atomic F adsorbed on the clean GaSb(110) surface, adsorbate loading of 0.63 per nm²
functional: r2SCAN+rVV10
remark: this method missed its lab check; a self-trapped state could be lower; the gap nearly closes, so it's sensitive to the cell and method
E<sub>ad</sub> (negative values indicate attraction to the surface): -4.02 eV
adsorption energy using one-half the total energy of free F<sub>2</sub> as the zero: -3.16 eV

amorphous SiO2 with 4.1 OH per nm², reaction O-H* + HfCp(NMe2)3 → O-Hf(C5H5)(NMe2)2* + HNMe2 (HfCp(NMe2)3 = (cyclopentadienyl)tris(dimethylamido)hafnium) at a full inhibitor layer of bis(dimethylamino)dimethylsilane (bound by SiMe2(NMe2)2 + H* → SiC4H12N* + C2H7N; 2.1 per nm²), less one molecule per cell,, 1.45 nm² cell, gas at 10 Pa
functional: transition-state theory on rev-vdW-DF2//r2SCAN+rVV10
remark: not checked against measurements; one patch of a glass that a learned potential made; the reference layer relaxed to a lower form; the slab has a lower form; with estimated vibrations
Arrhenius activation energy of the reaction from the adsorbed state at 250 °C: 0.18 eV
base-10 logarithm of the unimolecular rate constant from the adsorbed state in s⁻¹ at 250 °C: 10.6
log10 of the backward rate constant (s⁻¹) at 250 °C: 6.2
log10 of the reaction probability per impingement at T = 250 °C: -1.9